{"formula": "VNbP", "sg": "Pnma", "case": "structure optimized with r2SCAN, axes chosen so that c > a > b", "xc": "r²SCAN with spin–orbit coupling + Boltzmann transport with a constant mean free path", "remark": "not checked against measurements", "[ρ(B) − ρ(0)]/ρ(0) (orbital, B ⊥ J, mean of three axes, Bλ = 100 T nm) [%]": 3.9, "[ρ(B) − ρ(0)]/ρ(0) (orbital, B ⊥ J, mean of three axes, Bλ = 1000 T nm) [%]": 76, "orbital Δρ_∥/ρ_0 averaged over three axes at Bℓ = 100 T·nm [%]": 1.4, "orbital Δρ_∥/ρ_0 averaged over three axes at Bℓ = 1000 T·nm [%]": 23}
{"formula": "wurtzite GaN", "case": "Pd(i), atoms exchanged with reservoirs of the pure elements", "xc": "HSE", "remark": "a lower state may be missing; a hybrid suits this metal reservoir poorly; not checked against measurements", "defect formation energy E^f for a mid-gap Fermi level [eV]": 6.02, "preferred defect charge q with the electron chemical potential at mid-gap [e]": 0.00, "charge-state +2 formation energy (E_F at the VB maximum) [eV]": 4.12, "charge-state +1 formation energy (E_F at the VB maximum) [eV]": 4.92, "charge-state 0 formation energy (E_F at the VB maximum) [eV]": 6.02}
{"formula": "boron at the symmetric [1-10] tilt boundary Σ3 (112) of fcc iridium", "case": "interstitial impurity, 2.76 impurity atoms per nm²", "xc": "LAK + Landauer transport", "remark": "the same calculation in r2SCAN missed its lab check on pure metals' clean boundaries; may not be converged", "additional specific resistance due to the solute [fΩ m²]": -0.055, "areal resistance [fΩ m²]": 0.548, "1 − T̄ (T̄ = mean electron transmission probability) [%]": 51.9, "ballistic Landauer conductance per unit area [×10¹⁵ S/m²]": 0.9469}
{"formula": "gas-phase dissociative ionization e⁻ + InCl2(OMe) → InCl2 + OCH3⁺ (rearranged) + 2 e⁻", "xc": "ωB97M-V//ωB97X-D3(BJ)", "remark": "not checked against measurements", "thermodynamic threshold (T = 0 K) [eV]": 10.01}